DFT results

## hexagonal Ni3Cu3Ta2 (space group P-6m2)
r2SCAN results
theoretical band gap: 0.00 eV

## orthorhombic AlTlPAs (space group Pmm2)
HSE06 results
theoretical band gap: 0.77 eV

## trigonal SnInMnMo3C2 (space group P3m1), superlattice period 1 + 1
PBEsol+DMFT results
theoretical band gap: 0.00 eV

## Ag2SnAsP (space group P2/c), 2 + 2 superlattice
LDA results
theoretical band gap: 0.00 eV